{"formula": "A15 Mo3Si", "case": "Sb substitutional on Si (Sb_{Si}), 1 out of 8", "xc": "PBEsol", "DOS within ~0.4 eV of EF [states/eV per atom]": 0.496}
{"formula": "In3Te4", "sg": "R-3m", "case": "Cd substituting for In (site 1 of 2), 1 in 12", "xc": "rVV10", "remark": "doubtful", "DOS within ~0.4 eV of EF [states/eV per atom]": 0.344}
{"formula": "LaRhPdGa2", "sg": "P4/nmm", "case": "neutral Pd-on-Rh antisite, 30-atom cell", "xc": "rev-vdW-DF2", "DOS within ~0.4 eV of EF [states/eV per atom]": 0.586}
{"formula": "(110)-oriented TaNbCrFe surface", "sg": "P4mm, tetragonal", "case": "4.3 Å slab", "xc": "HISS", "remark": "doubtful: it includes the strain energy of another functional's geometry", "specific surface energy [J/m^2]": 2.17}
{"formula": "(11-20)-oriented SrMgPd2 surface", "sg": "R-3m, rhombohedral", "case": "9.0 Å slab", "xc": "PBEsol", "work function φ [eV]": 3.55}
{"formula": "(100)-oriented KMoPO5Cl surface", "sg": "P4/nmm, tetragonal", "case": "12.9 Å slab", "xc": "PBEsol", "calculated VBM–CBM gap [eV]": 0.58}
{"formula": "AgCo3IrAl3", "sg": "P4mm, tetragonal", "xc": "PBEsol", "DOS within ~0.4 eV of EF [states/eV per atom]": 0.899, "spin polarization near the Fermi level [%]": -38.38, "highest spin magnetic moment among all atomic sites [μB]": 1.623}
{"formula": "PtInF6", "sg": "C2/m", "xc": "SG4", "remark": "doubtful: a missing or small moment may come from starting with too little spin, or none", "DOS within ~0.4 eV of EF [states/eV per atom]": 0.346}
{"formula": "rock-salt ZnO", "sg": "Fm-3m, cubic", "case": "P substitutional on O (P_{O}), 1 out of 27", "xc": "PBEsol", "total spin moment per cell [μB]": 1, "highest spin magnetic moment among all atomic sites [μB]": 0.234}
{"formula": "(110)-oriented Fe3Co3Pt2Ni2 surface", "sg": "P4mm, tetragonal", "case": "7.9 Å slab", "xc": "PBEsol", "magnetization M [μB/atom]": 1.55}
{"formula": "Ta2MoN3", "sg": "P-6m2, hexagonal", "case": "C substitutional on N (C_{N}) (next to 6 Ta), 1 out of 12", "xc": "r2SCAN", "lattice parameter a [Å]": 2.930, "c [Å]": 8.556, "⟨d⟩ from the doped site to its 6 NNs [Å]": 2.218, "change in cell volume per atom [%]": 0.345}
{"formula": "ScPbIO6", "sg": "P312, trigonal", "case": "neutral Cu interstitial (Cu_{i}), calculated in a cell of 27 atoms", "xc": "r2SCAN", "calculated maximum bandgap in the neighbourhood of the Fermi energy [eV]": 1.004, "calculated highest occupied to lowest unoccupied eigenvalue gap [eV]": 0.048}
{"formula": "Fr2ZnCdSb2", "sg": "Amm2, orthorhombic", "xc": "r2SCAN", "average volume per atom [A^3/atom]": 40.1}
{"formula": "TaPd2", "sg": "Immm, orthorhombic", "xc": "BEEF-vdW", "DOS within ~0.4 eV of EF [states/eV per atom]": 0.592}
{"formula": "Ba2LaRuS3O3", "sg": "Fmm2, orthorhombic", "xc": "PBEsol", "ΔEf [eV/atom]": -1.84}
{"formula": "Pt7Ag5", "sg": "C2/m, monoclinic", "xc": "r2SCAN", "lattice parameter a [Å]": 9.787, "unit-cell parameter b [Å]": 5.617, "c [Å]": 8.436, "density [g/cm3]": 16.61, "average nearest-neighbor distance ⟨dNN⟩ [Å]": 2.783, "lattice angle β of the conventional cell [degrees]": 124.8}
{"formula": "BC8 Si", "case": "substitutional Mg impurity (Mg_{Si}), 1 out of 64", "xc": "r2SCAN", "energy of substitution [eV]": 1.24}
{"formula": "V3Mo5N8", "sg": "P-3m1, trigonal", "case": "neutral vanadium on the Mo site (site 2 of 3), 32-atom supercell, elemental reference states", "xc": "r2SCAN+SOC", "formation enthalpy [eV]": -1.38}
{"formula": "CsCdTlCl6", "sg": "P312", "case": "(11-20) surface, 13.6 Å film", "xc": "HISS", "electron affinity χ [eV]": 4.75}
{"formula": "VWRu6", "sg": "P-6m2, hexagonal", "case": "neutral W on the Ru site (W_{Ru}) (site 2 of 2), 24-atom supercell, elemental reference states", "xc": "AM05", "remark": "doubtful: it includes the strain energy of another functional's geometry", "formation enthalpy [eV]": 0.17}
{"formula": "In2Ga4N5As", "sg": "P3, trigonal", "case": "neutral N vacancy defect (Vac_{N}) (next to 4 Ga), calculated in a cell of 36 atoms", "xc": "HSE06", "calculated maximum bandgap in the neighbourhood of the Fermi energy [eV]": 1.753, "calculated highest occupied to lowest unoccupied eigenvalue gap [eV]": 0.000}
{"formula": "alpha-SnSe", "sg": "Pnma", "case": "sheet, 1 layer", "xc": "rev-vdW-DF2", "orientationally averaged effective hole mass (harmonic average) [m_e]": 0.125}
{"formula": "(11-20)-oriented MgLaNi2P2 surface", "sg": "P-3m1, trigonal", "case": "7.9 Å slab", "xc": "PBEsol+DMFT", "calculated VBM–CBM gap [eV]": 0.00}
{"formula": "(100)-oriented Ti3Pt2NiGe3 surface", "sg": "Imm2, orthorhombic", "case": "8.2 Å slab", "xc": "r2SCAN", "calculated VBM–CBM gap [eV]": 0.00}
{"formula": "BaMg2SbBi", "sg": "Cm, monoclinic", "xc": "PBEsol", "average volume per atom [A^3/atom]": 32.5}
{"formula": "Lu5ScIrO12", "sg": "P1, triclinic", "xc": "PBEsol", "remark": "doubtful: the gap is so narrow that the bands may be inverted", "orientationally averaged effective hole mass (harmonic average) [m_e]": 2.413}
{"formula": "TiAl", "sg": "P3m1, trigonal", "case": "neutral Al on the Ti site (Al_{Ti}) (site 5 of 5), calculated in a cell of 40 atoms", "xc": "MS-B86bl", "DOS within ~0.4 eV of EF [states/eV per atom]": 0.833}
{"formula": "NiCu2Al", "sg": "P4/mmm, tetragonal", "xc": "SevenNet-l3i5 (machine-learned potential)", "GH [GPa]": 47.25, "isotropic Young's modulus in the Voigt–Reuss–Hill (VRH) scheme [GPa]": 128.4, "single-crystal elastic constant C11 [GPa]": 179.2, "single-crystal elastic constant C12 [GPa]": 145.3, "single-crystal elastic constant C13 [GPa]": 128.3, "single-crystal elastic constant C33 [GPa]": 202.6}
{"formula": "Nb8V2Mo", "sg": "C2/m, monoclinic", "xc": "MACE-MPA-0 (machine-learned potential)", "ΔEf [eV/atom]": 0.00}
{"formula": "Co2AgSb4", "sg": "C2/m, monoclinic", "xc": "HSE06", "average volume per atom [A^3/atom]": 19.9}
{"formula": "MnCo2Ge", "sg": "Fm-3m, cubic", "case": "Ga substitutional on Mn (Ga_{Mn}), 1 out of 8", "xc": "r2SCAN", "remark": "doubtful: the average over energy may be far from the value at the Fermi level itself, and can even change the other way", "spin polarization near the Fermi level [%]": 42.36}
{"formula": "MgCd2ZnTe4", "sg": "Cm, monoclinic", "xc": "MACE-MPA-0 (machine-learned potential)", "GH [GPa]": 13.74, "isotropic Young's modulus in the Voigt–Reuss–Hill (VRH) scheme [GPa]": 36.58, "frequency of the highest optical mode at Γ in the computed cell [1/cm]": 239.3, "excess enthalpy over a mechanical mixture of Cm Cd3ZnTe4 and Cm Mg3ZnTe4 [meV/atom]": 3.366, "isotropic Poisson ratio (VRH)": 0.332, "polycrystalline P-wave velocity [km/s]": 3.313}